DFT results

[r²SCAN+rVV10 on rev-vdW-DF2 geometries] bare Cu2O(111), ordered monolayer of the phosphonic acid C10H6F17O3P (R-PO(OH)2 → RPO3H* + H*, R = 1H,1H,2H,2H-perfluorodecyl, H* on a surface anion) (remark: this kind of calculation missed its lab check; a non-stoichiometric surface may be more stable; at one density or more, includes a rearrangement of the surface; at one density or more, a proton has passed between the heads, so the equation gives their average form; at one density or more, protons moved, so the layer isn't quite the equation's product): SAM packing density with the lowest energy per adsorbate (1.61 vs 2.15 vs 3.23) = 2.15 molecules/nm²
[r²SCAN+rVV10] lone sodium atom on a free-standing one-layer 1T-SnS2 membrane with one missing S atom in the top face (remark: not checked against measurements; a trap on the path costs more to leave): penetration barrier from above, relative to the landing site = 1.58 eV, out-of-plane diffusion barrier across the sheet from the bottom side, from the landing site = 2.07 eV
[optB88-vdW//rev-vdW-DF2] surface reaction CH3CHNCH3_ads → CH3CNCH3_ads + H_ads on NiAl(110), Al/Ni termination (remark: the same calculation in rev-vdW-DF2 missed its lab check): E_a from the adsorbed reactant = 0.62 eV, E_TS relative to the gas-phase reactant = -0.42 eV
[rev-vdW-DF2] AlH2 adsorbed on Al-terminated Al3Ta(110) (remark: this method missed its lab check): formation energy relative to Al(s) and H2(g) = -0.14 eV